* Ga3Cu2Dy3 (Cmcm, #63), (041) face: DFT-r2SCAN vacuum work function 2.97 eV
* In2AgNa2 (R-3m, #166), (11-23) face: DFT-r2SCAN vacuum work function 2.86 eV
* AlFe3Sc2 (P6_3/mmc, #194), (0001) face: DFT-r2SCAN vacuum work function 3.38 eV
* Pb3Zr5B (P6_3/mcm, #193), (0001) face: DFT-r2SCAN vacuum work function 3.37 eV
* Ta2Se2S (P21/m), (10-1) surface: DFT-r2SCAN vacuum work function 4.53 eV
* distrontium iridium tetroxide (I4/mmm, #139), (110) face: DFT-r2SCAN vacuum work function 4.37 eV
* RuRh (Pmma), (001) surface: DFT-r2SCAN vacuum work function 4.93 eV
* ScSe3 (P2_1/m, #11), (001) face: r²SCAN+rVV10 vacuum work function 5.90 eV
* Zn2CaSi2 (C2/m, #12), (10-1) face: r²SCAN+rVV10 vacuum work function 4.27 eV
* Cu2SrGe2 (I4/mmm, #139), (103) face: DFT-r2SCAN vacuum work function 3.63 eV
* MoNb3 (Fm-3m, #225), (110) face: DFT-r2SCAN vacuum work function 4.51 eV
* Ga2CoMg (Cmcm, #63), (112) face, spin polarization neglected: DFT-r2SCAN vacuum work function 4.13 eV
* PrScGe (I4/mmm), (001) surface: DFT-r2SCAN vacuum work function 2.39 eV
* Au3Pd2Ba (P6/mmm, #191), (11-21) face: DFT-r2SCAN vacuum work function 3.95 eV
* Au3Ho (Pmmn, #59), (021) face: DFT-r2SCAN vacuum work function 4.14 eV
* Sc2CoAl4Ge2 (I4/mmm), (001) surface, no spin: DFT-r2SCAN vacuum work function 3.23 eV